Calculated properties

Q: What does r²SCAN give for AuTi4N2S (space group P-6m2)?
A: The average QTAIM charge of Au is -1.23 e, the average QTAIM charge of Ti is 1.60 e, the average QTAIM charge of N is -1.92 e and the average QTAIM charge of S is -1.34 e.

Task: estimate the r²SCAN result for cubic Bi₄Pd₆O₁₉ (space group I23).
Answer: DOS at E_F 0.49 per eV per atom

Q: What does r²SCAN+rVV10 give for Nb2OTe4Cl10 (space group P-1)?
A: The m_e* is 1.60 mₑ.

Task: estimate the r²SCAN+rVV10 result for C4H12N10O8 (space group P-1).
Answer: valence-band separation E_v1 − E_v2 0.65 eV

Q: What does r²SCAN+rVV10 give for rhombohedral KNa₂NpCl₆ (space group R3)?
A: The average volume per atom is 28.2 Å³/atom.

Q: What does r²SCAN give for monoclinic Y₅HfN₆ (space group C2/m)?
A: The interband imaginary permittivity ε″ at 0.5 eV is 9.2, the interband imaginary permittivity ε″ at 0.75 eV is 2.0, the interband imaginary permittivity ε″ at 1 eV is 0.81, the interband imaginary permittivity ε″ at 1.25 eV is 0.40, the interband imaginary permittivity ε″ at 1.5 eV is 0.24 and the interband imaginary permittivity ε″ at 2 eV is 0.10.

Q: What does r²SCAN give for tetragonal La₂Pd₅Ge₂ (space group P4/mmm)?
A: The shortest Pd–Ge bond length is 2.50 Å, the shortest La–Pd bond length is 2.98 Å and the shortest Pd–Pd bond length is 2.98 Å.

Task: estimate the r²SCAN+U+rVV10 result for RbTi2Br8 (space group P-1).
Answer: magnetic moment per atom 0.09 μB/atom

Q: What does r²SCAN give for tetragonal ScPdZn (space group I4mm)?
A: The E_form is -0.71 eV/atom.

Q: What does r²SCAN give for orthorhombic BaIrGe₂ (space group Cmcm)?
A: The elastic constant C11 is 149 GPa, the elastic constant C12 is 39.9 GPa, the elastic constant C13 is 88.9 GPa, the elastic constant C22 is 98.9 GPa, the elastic constant C23 is 45.5 GPa and the elastic constant C33 is 127 GPa.

Q: What does r²SCAN give for Bi2CdTcO6 (space group R3)?
A: The effective mass of holes in the a–b plane is 4.8 mₑ and the hole effective mass along [001] is 5.8 mₑ.

Task: estimate the r²SCAN result for Cu(O2)F (space group Pmn21).
Answer: calculated E_g^dir 0.27 eV